{"formula": "MgH2O2", "case": "freestanding sheet", "xc": "HSE06@PBE", "calculated band gap [eV]": 5.00}
{"formula": "zirconium tin platinum selenide (ZrSn2PtSe8)", "case": "freestanding sheet", "xc": "PBEsol", "unit cell dimension a [Å]": 6.567, "unit-cell edge length b [Å]": 7.396, "mean nearest-neighbour distance [Å]": 2.589, "geometric thickness (center to center of the outermost atoms) [Å]": 3.229, "minimum first-shell coordination distance d_min of Sn [Å]": 2.692, "distance from tin to the furthest atom in its first coordination sphere [Å]": 2.700}
{"formula": "In2GaAlO6", "sg": "P-6m2", "case": "-4.5% biaxial strain in the (0001) plane, other dimensions held", "xc": "PBE", "remark": "without LO-TO splitting", "ω_max(Γ) [cm-1]": 757}
{"formula": "rhombohedral Na2HCl", "sg": "No. 166", "case": "+0.5% biaxial strain parallel to (10-10)", "xc": "PBEsol+D3(BJ)", "atomic volume [Å^3/atom]": 17.4}
{"formula": "hexagonal titanium tungsten nitride (TiWN2)", "sg": "No. 187", "case": "P-6m2 ordering, 8% unlike pairs", "xc": "LDA", "remark": "doubtful: it includes the strain energy of another functional's geometry", "E_f [eV/atom]": -1.24}
{"formula": "orthorhombic AlB3N3P", "sg": "No. 25", "xc": "GFN1-xTB (tight binding)", "calculated minimum direct band gap [eV]": 1.081}
{"formula": "BiSb3Te6", "sg": "R3m", "case": "-3.6% uniaxial strain along [1-100]", "xc": "PBE+D3(BJ)", "atomic volume [Å^3/atom]": 31.6}
{"formula": "GaAlN2", "sg": "R3m", "xc": "GW (G0W0 from PBE)", "calculated band gap [eV]": 4.09}
{"formula": "B2 RhAl", "xc": "LDA", "atomic volume [Å^3/atom]": 12.9}
{"formula": "hexagonal tantalum manganese boride (TaMnB4)", "sg": "No. 186", "case": "ferromagnetic configuration", "xc": "PBEsol", "E_f [eV/atom]": -0.48}
{"formula": "orthorhombic barium iron oxide (BaFe7O9)", "sg": "No. 25", "xc": "PBE+U", "maximum site-projected spin moment [μB]": 4.200}
{"formula": "Mg6S4TeSe", "sg": "R3", "xc": "PBEsol", "calculated density [g/cm3]": 2.700, "mean nearest-neighbour distance [Å]": 2.481, "unit cell dimension a [Å]": 7.178, "cell parameter along the c axis [Å]": 19.87, "average distance from the Mg site to its 4 nearest neighbors [Å]": 2.527}